Calculated properties

* KGeF2Cl (P21/m), (010) surface plane, 11.7 Å thick layer: vdW-DF-C09 IP 6.1 eV
* In2Ga4Te5Se, sheet: TASK (remark: doubtful) IP 5.3 eV
* Fr3IrF6 (Fm-3m), (110) surface plane, 13.6 Å thick layer: r²SCAN+D3(BJ) (remark: doubtful: the cells may differ in a second way, such as a distortion that only some of them made, so their differences needn't come from the stated change) IP 3.6 eV
* TlCrOsO6 (P312), (11-20) surface plane, 10.2 Å thick layer: DFT-HSE06 IP 6.6 eV